When H<sub>3</sub>PO<sub>4</sub>-mediated Si–N bond cleavage in the Si(NH<sub>2</sub>)<sub>2</sub>F-NHSiH<sub>3</sub> cluster model of SiN_x in water (1 further explicit water, etchant at 1 mol/L, associative path) is calculated with ωB97M-V/SMD//B3LYP-D4 (remark: this method missed its lab check), the electronic energy of the third intermediate relative to the separated reactants (adduct) is -149.5 kJ/mol, the electronic energy of the fourth transition state relative to the separated reactants (H transfer) is -150.9 kJ/mol, the electronic energy of the fourth intermediate relative to the separated reactants (adduct) is -164.4 kJ/mol, the electronic energy of the fifth transition state relative to the separated reactants (H transfer) is -160.3 kJ/mol, the electronic energy of the fifth intermediate relative to the separated reactants (adduct) is -193.4 kJ/mol and the electronic energy of the sixth transition state relative to the separated reactants (Si-N breaks) is -149.4 kJ/mol. When a free pair of neutral rhenium and platinum atoms (most stable electronic state found within the spin-unrestricted approach) is calculated with scalar-relativistic r²SCAN, the expectation value of S² (1 Å apart) is 8.76, the expectation value of S² (1.1 Å apart) is 8.76, the expectation value of S² (1.2 Å apart) is 3.76, the expectation value of S² (1.3 Å apart) is 3.76, the expectation value of S² (1.4 Å apart) is 0.76 and the expectation value of S² (1.5 Å apart) is 0.77. We ran HSE06 on r²SCAN geometries on an O atom (neighbours In at 2.07 Å (which has 5 O), In at 2.08 Å (4 O), In at 2.19 Å (6 O); 2.3 Å from the defect) at an O vacancy holding one H (charge +1; as H on metal; the missing O was bonded to 2 In and 1 Ga; nearest metals Ga at 1.8 Å, In at 2.2 Å, In at 2.4 Å, Ga at 3.4 Å and Zn at 3.5 Å) in amorphous mixed oxide of indium, gallium and zinc in the atomic proportions 3:1:2 (remark: such values missed their lab check; a learned potential made the glass) and found that its quadrupole coupling C_Q of ¹⁷O is 5.42 MHz and its field-gradient asymmetry η is 0.30. We ran r²SCAN on an O atom (bonded to 1 In, 1 Ga and 1 Zn; to 1 In, 1 Ga and 2 Zn without the defect; 2.31 Å from the defect) at an O vacancy (charge +2; the missing O was bonded to 1 In and 3 Zn; nearest metals Zn at 2.2 Å, In at 2.2 Å, Zn at 2.4 Å, Zn at 2.5 Å and Zn at 3.3 Å) in am-InGaZnO<sub>4</sub> (remark: not checked against measurements; a learned potential made the glass; without the cell's charged background, about 0.2 eV higher per unit of positive charge; with the core hole its sign may differ) and found that its initial-state O 1s binding-energy shift (relative to its element's mean in the defect-free film) is -0.07 eV and its initial-state O 1s binding-energy shift (relative to the same atom without the defect) is 0.07 eV. When an isolated pair of neutral Li and Sr atoms (lowest electronic state found, spin-unrestricted) is calculated with scalar-relativistic CCSD(T) (remark: less sure, as one determinant describes the pair poorly; unlike r2SCAN's), the net number of unpaired spins (1.3 Å apart) is 1, the net number of unpaired spins (1.4 Å apart) is 1, the net number of unpaired spins (1.5 Å apart) is 1 and the net number of unpaired spins (1.6 Å apart) is 1. When adsorbed COH on Si-terminated CoSi<sub>2</sub>(111) is calculated with r²SCAN+rVV10//rev-vdW-DF2 (remark: the same calculation in rev-vdW-DF2 missed its lab check), the formation energy (against CH4(g), H2O(g) and H2(g)) is 2.33 eV. When the gas-phase dissociation Si(OMe)2(OEt)⁻ → Si(OMe)2 + OEt⁻ is calculated with ωB97M-V//ωB97X-D3(BJ) (remark: not checked against measurements), the dissociation energy at 0 K is 2.58 eV. We ran RPBE on a single N adatom on bare Ti-terminated TiN(111) (remark: not checked against measurements; the slab's magnetism may be an artefact) and found that its adsorption energy from the free atom (negative if bound) is -7.311 eV. When an O atom (bonded to H and C, and to Ru of the surface) of intact adsorbed iPrOH on bare Ru(0001) (coverage 0.99 per nm²) is calculated with PBEsol ΔSCF on r²SCAN+rVV10 geometries (remark: not checked against measurements), the core-level O 1s binding-energy shift (relative to O bonded to H and C in gaseous iPrOH, after adding the adsorbate-free surface's work function) is -0.62 eV. When a free pair of neutral vanadium and lutetium atoms (most stable electronic state found within the spin-unrestricted approach) is calculated with scalar-relativistic r²SCAN, the net number of unpaired spins (1.8 Å apart) is 2 and the net number of unpaired spins (2.2 Å apart) is 6. When Mg on Si's site in 4H-SiC (space group P63mc) (4H polytype, quasi-cubic (k) Si site, charge -2, no free-carrier scattering, 1e20 defects/cm³, averaged over directions) is calculated with PBEsol (partly with r²SCAN force constants) + T-matrix and Boltzmann transport (remark: the same calculation in r2SCAN missed its lab check on dopants that give free carriers; the defect's scattering is probably a little low), the reduction of the lattice thermal conductivity at 300 K is 32 % and the added thermal resistivity at 300 K is 1.1 m K/kW. When the reaction Si-O + H2O → Si-OH + H-O of one molecule with one Si-O bond in SiO<sub>2</sub> in non-crystalline form (breaking one 1.63 Å bond, chosen for its low saddle-point energy, between an attacked Si with 4 O ligands and a leaving O linking 2 Si at an angle of 117°) is calculated with transition-state theory on r²SCAN+rVV10 (remark: not checked against measurements; a learned potential made the glass; the attacked bond doesn't fully break; no tunnelling or back reaction), the log10 of the prefactor in s⁻¹ (including the zero-point term, 25 °C) is 12.9, the log10 of the rate constant in s⁻¹ (once the molecule is beside the bond, 400 °C) is 5.9, the log10 of the rate per bond in s⁻¹ (in equilibrium with the gas at 1 bar, 400 °C) is 2.5, the log10 of the prefactor in s⁻¹ (including the zero-point term, 400 °C) is 11.8, the log10 of the rate constant in s⁻¹ (once the molecule is beside the bond, 900 °C) is 8.1 and the log10 of the rate per bond in s⁻¹ (in equilibrium with the gas at 1 bar, 900 °C) is 3.8. When the second transition state in the aqueous oxidation of the Si-Ge bond of SiF3-GeH3 (a cluster model of SiGe) by HO2⁻ (3 further explicit waters, etchant at 1 mol/L, multistep oxidation; at this point: Ge-O forms, Si-Ge breaks, O-O breaks and H transfer) is calculated with ωB97M-V/SMD//B3LYP-D4, the Si-Ge Wiberg bond order (bond to the leaving group) is 0.57, the intrinsic atomic orbital charge on the central Si is 1.82 e and the intrinsic atomic orbital charge on the leaving Ge is 0.13 e. We ran r²SCAN on N_O in a-Ga<sub>2</sub>O<sub>3</sub> (defect charge state 0, N forming 1.87, 1.94 and 1.95 Å bonds with Ga) (remark: a learned potential made the glass) and found that its Bader charge of that N is -1.16 e. We ran RPBE ΔSCF on r²SCAN+rVV10 geometries on an N atom (bonded to 2 Si and Sn; one of 2 alike) of gaseous bis(bis(trimethylsilyl)amido)tin (Sn(hmds)2) (isolated, in vacuum) and found that its core-level N 1s binding energy (from the vacuum level, calibrated to one measured line) is 401.81 eV and its core-level N 1s binding-energy shift (relative to N bonded to 3 H in gaseous NH3) is -3.71 eV. When an O atom (bonded to 2 In and 1 Ga; 2.82 Å from the defect) at an O vacancy holding two H (charge 0; as two H on metals; the missing O was bonded to 2 In and 1 Ga; nearest metals Ga at 1.9 Å, In at 2.1 Å, In at 2.2 Å, Ga at 3.6 Å and In at 3.7 Å) in amorphous In-Ga oxide (In:Ga = 1:1) is calculated with r²SCAN (remark: such values missed their lab check; a learned potential made the glass), the quadrupole coupling C_Q of ¹⁷O is 4.76 MHz and the field-gradient asymmetry η is 0.46. When the reaction Zn (adatom) + In (top layer) → Zn (top layer) + In (adatom) (an adatom's exchange into the top layer) on clean (11-20) face of InN (periodic surface cell, 1.40 nm²) is calculated with rev-vdW-DF2//r²SCAN+rVV10 (remark: not checked against measurements), the reaction energy is -0.46 eV. When fcc Cu(110) with one adsorbed Ti atom per cell (108 Å² surface cell) is calculated with PBEsol + Boltzmann transport (remark: the same calculation in r2SCAN missed its lab check; a lower electronic state was found but not used), the diffuseness 1 - p of electron scattering (share of drift momentum lost, 0 if specular) is 0.474, the added resistivity times thickness per surface of a thick film (averaged over current directions) is 6.22 μΩ cm nm, the added resistivity times thickness per surface of a thick film (current along [1-10]) is 4.84 μΩ cm nm, the added resistivity times thickness per surface of a thick film (current along [001]) is 7.60 μΩ cm nm, the diffuse-scattering cross-section per defect is 39.4 Å² and the rise in resistivity times thickness over the clean surface's, scaled to one defect per nm² is 5.16 μΩ cm nm. When F in place of one Ni atom 0.2 Å below the Al/Ni-terminated NiAl(110) surface (F relaxes off the site) is calculated with rev-vdW-DF2, the height of F above the clean surface's top atoms is 1.12 Å, the displacement of F from the lattice site is 1.98 Å, the distance from F to the nearest Al is 1.89 Å, the Bader charge of F is -0.95 e and the largest displacement of a host atom is 0.11 Å. When the reactant complex of the gas-phase reaction Si(CH3)3(OCH3) + SiF(OH)(OSiH3)2 → Si(CH3)3(OSiF(OSiH3)2) + CH3OH (singlet; second reactant: a molecular model of a silanol beside a fluoride; surface modeled: silica) is calculated with ωB97M-V//ωB97X-D3(BJ) (remark: not checked against measurements), the enthalpy at 298 K relative to the separated reactants is -40.1 kJ/mol. We ran r²SCAN-D4//PBE0-D3(BJ) on the gas-phase reaction AlH2Me → AlH2 + Me (remark: not checked against measurements) and found that its bond dissociation enthalpy at 298 K is 318.8 kJ/mol. We ran ωB97M-V//ωB97X-D3(BJ) on the gas-phase dissociation AsCl2(OtBu) → AsCl(OtBu) + Cl (remark: not checked against measurements) and found that its bond dissociation energy at 0 K is 3.31 eV. We ran r²SCAN on ZnO (wurtzite), Na content 4.17% and Ga content 4.17% of cation sites (0 GPa, Zn<sub>44</sub>Na<sub>2</sub>Ga<sub>2</sub>O<sub>48</sub> quasirandom supercell, single configuration) (remark: not checked against measurements) and found that its lattice constant a is 3.246 Å and its lattice constant c is 5.221 Å. When an In atom (neighbours O at 2.10, 2.14, 2.19, 2.23, 2.28 and 2.41 Å; H at 2.05 Å; nearest metal Ga at 3.13 Å; 2.05 Å from the defect) at an O vacancy holding two H (charge +1; as two H on metals; the missing O was bonded to 1 In and 2 Ga; nearest metals Ga at 1.8 Å, In at 2.4 Å, In at 3.1 Å, Ga at 3.3 Å and Ga at 3.4 Å) in amorphous In-Ga oxide (In:Ga = 1:2) is calculated with r²SCAN (remark: a learned potential made the glass; this form is never the stable one in HSE06), the net s spin on the atom (in its PAW sphere) is -0.004 electrons, the net p spin on the atom (in its PAW sphere) is 0.000 electrons and the net d spin on the atom (in its PAW sphere) is 0.007 electrons. We ran RPBE//rev-vdW-DF2 on Mo((CH3)3CN)2(N(CH3)2)2 adsorbed on Mo(110) precovered with 9.1 NH per nm² (1.75 nm² cell) (remark: the same calculation in rev-vdW-DF2 missed its lab check on clean surfaces; it may split as it lands; it binds differently on the clean surface) and found that its change in adsorption energy from the clean surface (positive if weaker) is 1.05 eV. We ran ωB97X-D3(BJ) on gaseous Mo(iPr)Cl5⁻ (doublet, anion of: pentachloro(isopropyl)molybdenum) and found that its zero-point energy is 2.737 eV. We ran PBE0-D3(BJ)/SMD//B3LYP-D4 on the cleavage of the Al–O bond by H<sub>3</sub>PO<sub>4</sub> in water for the AlF<sub>2</sub>(H<sub>2</sub>O)-OAl(OH)<sub>2</sub>(H<sub>2</sub>O) cluster model of Al<sub>2</sub>O<sub>3</sub> (3 additional explicit water molecules, 1 M etchant, pathway in which the metal first binds the incoming group) (remark: this method missed its lab check; includes the metal's uptake of water; the metal may hold too few waters; forms with a further bridge, which can be much lower, were left out) and found that its Gibbs energy of the reactant complex relative to the separated reactants (25 °C) is -23.8 kJ/mol, its Gibbs energy of the first transition state relative to the separated reactants (Al-O forms, 25 °C) is -7.7 kJ/mol, its Gibbs energy of the intermediate relative to the separated reactants (with the bond whole and a new group other than water on the metal, 25 °C) is -46.9 kJ/mol, its Gibbs energy of the second transition state relative to the separated reactants (Al-O breaks, 25 °C) is -16.4 kJ/mol and its Gibbs energy of the product complex relative to the separated reactants (25 °C) is -43.2 kJ/mol. When a Ti atom (bonded to 1 O at 1.98 Å and 5 N at 2.04 to 2.20 Å; 3.1 Å from the defect's centre; in the electrode's outer plane) at C on O's site (0.8 Å outside the electrode's outer plane) in a stack of MIM structure with a monoclinic ZrO<sub>2</sub>(010) dielectric, TiN(001) electrodes and 5.5 × 10¹⁴ cm⁻² of excess O is calculated with LAK ΔSCF on r²SCAN geometries (remark: atoms' shifts narrowly missed their lab check; one small model of the interface; includes a wider rearrangement of the stack; atoms move off their sites), the core-level Ti 2p binding-energy shift (relative to the same atom without the defect) is -0.61 eV. We ran PBE0-D3(BJ)//ωB97X-D3(BJ) on the gas-phase dissociative ionization e⁻ + B(tBu)Cl2 → B(tBu)Cl⁺ + Cl + 2 e⁻ (remark: not checked against measurements) and found that its thermochemical threshold energy at 0 K is 11.58 eV. We ran LAK on r²SCAN geometries on an O atom (bonded to 2 In, 1 Ga and 1 Zn; 3.52 Å from the defect) at interstitial H (charge +1; as a hydroxyl; nearest metals In at 2.5 Å, In at 2.7 Å, Ga at 3.0 Å, In at 3.2 Å and In at 3.3 Å) in amorphous mixed oxide of indium, gallium and zinc in the atomic proportions 1:4:1 (remark: such values missed their lab check; a learned potential made the glass) and found that its quadrupole coupling C_Q of ¹⁷O is -3.39 MHz. When Sb on Si's site in diamond cubic Si (space group Fd-3m) (charge +1, no free-carrier scattering, 1e20 defects/cm³, 300 K, relaxation-time approximation) is calculated with HSE06 (partly with r²SCAN force constants) + T-matrix and Boltzmann transport (remark: the same calculation in r2SCAN missed its lab check on dopants that give free carriers), the phonon frequency (below which 50% of the heat is carried) is 1.7 THz and the phonon mean free path (below which 50% of the heat is carried) is 870 nm. We ran r²SCAN+rVV10 on the reaction Hf* + 4 F* + 2 NH3(g) → Hf vacancy + HfF2(NH2)2(g) + 2 HF(g) at a top Hf atom (originally bonded to already come out onto the surface, 6.3 Å from its site, and has 6 F) on fluorinated monoclinic HfO2(-111), with 18.3 F per nm² (in a rebuilt form of the surface, 1.31 nm² cell) (remark: this method missed its lab check on which materials etch; the surface has many rebuilt forms, and lower ones may exist; the surface is metastable, as it has a lower form) and found that its overall reaction energy per atom removed is 5.27 eV.